Computed values

* WCu2 (I4/mmm): BEEF-vdW electronic density of states near the Fermi level (within about 0.2 eV) 0.574 states/eV per atom, mean Fermi velocity ⟨vF⟩ 5.172 10⁵ m/s
* LuZrPd2Sb2 (P-3m1): MACE-MPA-0 (machine-learned potential) V/N 20.7 Å³/atom
* MgHgS2 (Pmc21): r2SCAN formation enthalpy -0.94 eV/atom
* PdSb2 (Pnnm): r2SCAN lowest zone-center optical phonon frequency (negative if imaginary) 74.07 cm⁻¹
* Y4Pd3PtBi4 (P-43m): HSE06 formation enthalpy -1.22 eV/atom
* Si3C (P-3m1), +3% uniaxial strain along [11-20]: vdW-DF2 electronic density of states near the Fermi level (within about 0.2 eV) 0.096 states/eV per atom, energy difference ΔE with respect to the unstrained lattice 6.808 meV atom⁻¹, uniaxial stress σ (positive in tension) 4.745 GPa
* Co2HfSi2 (I4/mmm), -2% biaxial strain in the (110) plane: r2SCAN V/N 12.7 Å³/atom
* KSnBrI2 (P21/m): rVV10 formation enthalpy -1.31 eV/atom